Computed values

| compound | space group | case | theory | result |
|---|---|---|---|---|
| Mg2AuIn | P4/mmm, no. 123 | spin-orbit: if heavy | the Boltzmann equation for a metal (on r2SCAN's electron-phonon coupling, with PBEsol's spin-orbit correction) | r2SCAN electron-phonon resistivity at 300 K, SOC-corrected where applicable 8.83 μΩ-cm; minimum eigenvalue of the electron-phonon resistivity tensor ρ_e-ph at 300 K 7.91 μΩ-cm; ratio of the largest to the smallest principal resistivity 1.45; electron λ_mfp (300 K, r2SCAN, any SOC correction applied) 12.0 nm; Drude relaxation time at 300 K (r2SCAN, with any spin-orbit correction) 8.9 fs; r2SCAN square-wire resistivity ρ (w = 8 nm, T = 300 K, any SOC correction included) 13.8 μΩ-cm |
| Lu2SnC | R-3m, no. 166 | spin-orbit: if heavy | the Boltzmann equation for a metal (on r2SCAN's electron-phonon coupling, with PBEsol's spin-orbit correction) | r2SCAN electron-phonon resistivity at 300 K, SOC-corrected where applicable 73.56 μΩ-cm; r2SCAN electron-phonon resistivity at 300 K in the lowest-resistivity direction, including any SOC correction 53.83 μΩ-cm; r2SCAN electrical resistivity anisotropy ratio (max/min, including any SOC correction) 5.12; electron λ_mfp (300 K, r2SCAN, any SOC correction applied) 2.9 nm; Drude relaxation time at 300 K (r2SCAN, with any spin-orbit correction) 3.0 fs; r2SCAN square-wire resistivity ρ (w = 8 nm, T = 300 K, any SOC correction included) 65.9 μΩ-cm |
| Rh3Zn2Al | Cmmm | spin-orbit: if heavy | phonons alone in r2SCAN, at 300 K | r2SCAN electron-phonon resistivity at 300 K, SOC-corrected where applicable 4.06 μΩ-cm; electron λ_mfp (300 K, r2SCAN, any SOC correction applied) 26.1 nm |
| HfZn2Al | P4/mmm, no. 123 | spin-orbit: if heavy | the Boltzmann equation for a metal (on r2SCAN's electron-phonon coupling, with PBEsol's spin-orbit correction) | r2SCAN electron-phonon resistivity at 300 K, SOC-corrected where applicable 10.68 μΩ-cm; r2SCAN electron-phonon resistivity at 300 K in the lowest-resistivity direction, including any SOC correction 10.10 μΩ-cm; r2SCAN electrical resistivity anisotropy ratio (max/min, including any SOC correction) 1.19; electron λ_mfp (300 K, r2SCAN, any SOC correction applied) 15.7 nm; Drude relaxation time at 300 K (r2SCAN, with any spin-orbit correction) 17.0 fs; r2SCAN square-wire resistivity ρ (w = 8 nm, T = 300 K, any SOC correction included) 27.0 μΩ-cm |
| YZrPd6 | Fm-3m, no. 225 | spin-orbit: if heavy | phonons alone in r2SCAN, at 300 K | r2SCAN electron-phonon resistivity at 300 K, SOC-corrected where applicable 5.12 μΩ-cm; electron λ_mfp (300 K, r2SCAN, any SOC correction applied) 51.2 nm |
| NiZnAl4 | P4/nbm | spin-orbit: if heavy | phonons alone in r2SCAN, at 300 K | r2SCAN electron-phonon resistivity at 300 K, SOC-corrected where applicable 9.98 μΩ-cm; electron λ_mfp (300 K, r2SCAN, any SOC correction applied) 10.4 nm |
| PdPtCu6 | Fm-3m | spin-orbit: if heavy | the Boltzmann equation for a metal (on r2SCAN's electron-phonon coupling, with PBEsol's spin-orbit correction) | r2SCAN electron-phonon resistivity at 300 K, SOC-corrected where applicable 4.20 μΩ-cm; r2SCAN electron-phonon resistivity at 300 K in the lowest-resistivity direction, including any SOC correction 4.20 μΩ-cm; r2SCAN electrical resistivity anisotropy ratio (max/min, including any SOC correction) 1.00; electron λ_mfp (300 K, r2SCAN, any SOC correction applied) 25.6 nm; electron momentum relaxation time at 300 K (Drude model) 30.5 fs; r2SCAN square-wire resistivity ρ (w = 8 nm, T = 300 K, any SOC correction included) 15.0 μΩ-cm |
| TiBe2C2 | P-3m1, no. 164 | spin-orbit: if heavy | phonons alone in r2SCAN, at 300 K | r2SCAN electron-phonon resistivity at 300 K, SOC-corrected where applicable 18.44 μΩ-cm; electron λ_mfp (300 K, r2SCAN, any SOC correction applied) 18.2 nm |
| Ti2GaB2 | P-6m2, no. 187 | spin-orbit: if heavy | phonons alone in r2SCAN, at 300 K | r2SCAN electron-phonon resistivity at 300 K, SOC-corrected where applicable 18.16 μΩ-cm; electron λ_mfp (300 K, r2SCAN, any SOC correction applied) 9.6 nm |
| Sc3TiN4 | Pm-3m | spin-orbit: if heavy | phonons alone in r2SCAN, at 300 K | r2SCAN electron-phonon resistivity at 300 K, SOC-corrected where applicable 27.38 μΩ-cm; electron λ_mfp (300 K, r2SCAN, any SOC correction applied) 6.7 nm |
| TaWMo2 | Fm-3m, no. 225 | spin-orbit: if heavy | the Boltzmann equation for a metal (on r2SCAN's electron-phonon coupling, with PBEsol's spin-orbit correction) | r2SCAN electron-phonon resistivity at 300 K, SOC-corrected where applicable 5.49 μΩ-cm; r2SCAN electron-phonon resistivity at 300 K in the lowest-resistivity direction, including any SOC correction 5.49 μΩ-cm; r2SCAN electrical resistivity anisotropy ratio (max/min, including any SOC correction) 1.00; electronic mean free path ℓ at T = 300 K 18.0 nm; Drude relaxation time at 300 K (r2SCAN, with any spin-orbit correction) 18.7 fs; r2SCAN square-wire resistivity ρ (w = 8 nm, T = 300 K, any SOC correction included) 18.2 μΩ-cm |
| MgAg3 | P4/mmm | spin-orbit: if heavy | phonons alone in r2SCAN, at 300 K | r2SCAN electron-phonon resistivity at 300 K, SOC-corrected where applicable 3.53 μΩ-cm; electron λ_mfp (300 K, r2SCAN, any SOC correction applied) 26.8 nm |